formula; space group; case; functional; remark; result
Cu; Fm-3m, no. 225; vacancy-mediated migration of Mo, on the Cu sublattice, in a pair with one Cu vacancy; r²SCAN; not checked against measurements; "migration barrier (in all three dimensions) 0.85 eV; top of the highest hop in which the guest moves (above the lowest guest-vacancy pair) 0.85 eV; solute-vacancy binding energy (positive if they attract) 0.05 eV"
ZnInGaO4; R3m, no. 160; Sc_Zn defect; DD-RSH-CAM + a hydrogenic model with r2SCAN's band mass; "less sure for a partly filled d or f shell; the host's gap may be too wide; this method missed its lab check"; "transition level above valence band (+1/0) 4.44 eV; transition level below conduction band (+1/0) 0.03 eV"
amorphous Al2O3 surface with an OH density of 7.2 nm⁻²; -; "trimethylaluminium adsorbed on a full inhibitor layer of (dimethylamino)trimethylsilane (bound by SiMe3(NMe2) + H* → SiC3H9* + C2H7N; 2.7 per nm²), A = 1.11 nm² per cell"; transition-state theory on r2SCAN+rVV10; "not checked against measurements; one patch of a glass that a learned potential made; the slab has a lower form; with estimated vibrations"; "Arrhenius activation energy of molecular desorption (250 °C) 0.87 eV; log10 of the prefactor of molecular desorption in s⁻¹ (250 °C) 19.6; log10 of the rate constant of molecular desorption in s⁻¹ (150 °C) 9.2; log10 of the rate constant of molecular desorption in s⁻¹ (250 °C) 11.2; log10 of the rate constant of molecular desorption in s⁻¹ (350 °C) 12.5"
N interstitial at the asymmetric 70° (10 -6 -4 1)/(8 -6 -2 -9) grain boundary in hcp Ru; -; site ranked 1 of 130 by stability with a machine-learned interatomic potential (1 = most stable), 0.99 solute atoms/nm²; r²SCAN; -; "shortest N-Ru distance 1.94 Å; Bader charge of the N solute -1.02 e; Voronoi volume of the N solute 10.3 Å³"
O at the Σ9 (114)[1-10] symmetric tilt grain boundary in fcc Rh; -; one solute atom per 1.23 nm²; r²SCAN; this method missed its lab check; segregation energy from an interstitial site in bulk Rh (negative if bound) (most stable site) -1.24 eV
4H-SiC; P63mc; Nb on Si's site, 4H polytype, charge +1, on the Si site with 4 C at 1.88 to 1.89 Å, atom: C with 3 Si at 1.88 to 1.89 Å and 1 Nb at 2.02 Å, 2.0 Å from the defect; PBEsol ΔSCF on r2SCAN geometries; such values missed their lab check; "core-level C 1s binding-energy shift (relative to the same site in the perfect crystal) 0.27 eV; core-level C 1s binding-energy shift (relative to the mean over C's sites in the perfect crystal) 0.25 eV"
elementary step cyclo[C(CHCH)CHCHCHCH]* → cyclo[C(CHC)CHCHCHCH]* + H* on the Ni(111) surface; -; -; harmonic transition-state theory on r2SCAN+rVV10//rev-vdW-DF2; the same calculation in rev-vdW-DF2 missed its lab check on barriers; "log10 of the forward rate constant in s⁻¹ (200 °C) 7.6; log10 of the forward rate constant in s⁻¹ (300 °C) 8.6; log10 of the forward rate constant in s⁻¹ (400 °C) 9.3; log10 of the backward rate constant in s⁻¹ (300 °C, per site at unit coverages) 8.4"
reaction Mo(PhEt)2(g) + 32 N2O(g) → Mo(s) + 16 CO2(g) + 10 H2(g) + 32 N2(g); -; PhEt: ethylbenzene; RPBE//rev-vdW-DF2; this method missed its lab check, putting depositions too far uphill; "electronic reaction energy -74.68 eV; reaction free energy with each gas at 1 bar (200 °C) -94.69 eV; reaction free energy with each gas at 1 bar (300 °C) -98.19 eV; reaction free energy with each gas at 1 bar (400 °C) -101.78 eV"
LiHg3; P6_3/mmc, no. 194; r2SCAN-optimized geometry; HSE06 + Boltzmann transport with a constant mean free path; not checked against measurements; "transverse orbital magnetoresistance Δρ/ρ (averaged over three axes, with field times mean free path at 100 T nm) 2.9 %; transverse orbital magnetoresistance Δρ/ρ (averaged over three axes, with field times mean free path at 1000 T nm) 61 %; longitudinal orbital magnetoresistance Δρ/ρ (averaged over three axes, with field times mean free path at 100 T nm) 1.2 %; longitudinal orbital magnetoresistance Δρ/ρ (averaged over three axes, with field times mean free path at 1000 T nm) 21 %"
MoF6 adsorbed on bare θ-TaN(0001), ending in Ta; -; coverage 1.12 per nm², intact; r2SCAN+rVV10; "partly dissociated, with a bond stretched by over 18%; the surface is metastable, as it has a lower form; at best metastable, as a reacted form is lower in r2SCAN+rVV10"; "deformation energy of the surface 0.39 eV; deformation energy of the adsorbate 5.33 eV; interaction energy of the deformed adsorbate and surface -9.95 eV; nonlocal dispersion term of the adsorption energy -0.46 eV"
imidazole adsorbed on hydroxylated monoclinic ZrO2(-111), with 4.5 bridging OH per nm²; -; molecular adsorption, coverage 0.75 nm⁻²; r2SCAN+rVV10; -; "shortest bond from adsorbate N to surface Zr 2.40 Å; largest change in C-N bond length on adsorption -0.011 Å"
wurtzite GaN; P63mc; Si on Ga's site next to interstitial F, charge 0, atom: N with 1 Si at 1.83 Å, 3 Ga at 1.95 to 2.09 Å and 1 F at 2.30 Å, 1.8 Å from the defect; r²SCAN; -; "Bader charge of N (ground state) -1.82 e; change in the Bader charge of N (from the perfect crystal) -0.21 e"